formula  symmetry  case  functional  formation energy E_f [eV]
TiSn2PtSe8  P3m1  neutral selenium vacancy (site 7 of 8), 36-atom cell, from the pure elements  rVV10  1.0